DFT results

[r2SCAN meta-GGA] KPd5As3 (Cmcm): magnetic moment = 0.00 μ_B/atom
[r2SCAN meta-GGA] Cu1 Ge3 Y3 (No. 44): magnetic moment = 0.09 μ_B/atom
[r2SCAN+rVV10] scandium sesquiselenide (Sc₂Se₃) (No. 70): magnetic moment = 0.00 μ_B/atom
[HSE06 hybrid DFT] O16 Ra1 Sm2 W4 (No. 15) (remark: 4f moments left out): magnetic moment = 0.00 μ_B/atom
[r2SCAN meta-GGA] Pd3 S2 (No. 155): magnetic moment = 0.00 μ_B/atom
[r2SCAN meta-GGA] Ir2 W1 (No. 63): magnetic moment = 0.00 μ_B/atom
[r2SCAN+rVV10] In3GaP4 (P-43m): magnetic moment = 0.00 μ_B/atom
[HSEsol] Hg2CdZnS4 (I-42m): magnetic moment = 0.00 μ_B/atom
[r2SCAN meta-GGA] α-K₂Hg₃Ge₂S₈: magnetic moment = 0.00 μ_B/atom
[r2SCANh] As2 Cs2 Pd1 (No. 63): magnetic moment = 0.00 μ_B/atom
[r2SCAN+rVV10] C2 K2 Pt1 (No. 164): magnetic moment = 0.00 μ_B/atom
[r2SCAN meta-GGA] CaAlSiO4F (C2/c): magnetic moment = 0.00 μ_B/atom